DFT results

With r²SCAN+rVV10, we obtain for restructured pre-fluorinated w-ZnO(10-10) carrying F, after O-to-F exchange of 0.7 O nm⁻² at 2 F per O removed (surface unit cell of 1.34 nm²) (remark: a rebuilt layer, which a real surface needn't reach; from a provisional projection) a mean fluorine–zinc ICOHP for added fluorine that is 3-fold coordinated by zinc and sits over 0.6 Å below at least one of those atoms of -1.12 eV and a F–Zn bond order ⟨ICOBI⟩ for added F with 3-fold Zn coordination and at least one bonded Zn more than 0.6 Å above it of 0.11.